First-principles data

| formula | symmetry | system | functional | average nearest-neighbor distance [Å] | slab thickness d between the centres of the outermost atoms [Å] | minimum distance between any two atoms [Å] |
|---|---|---|---|---|---|---|
| (11-20)-oriented bismuth antimonide surface | R3m, #160 | film 6.7 angstroms in thickness | DFT-PBEsol | 2.855 | 4.223 | 2.756 |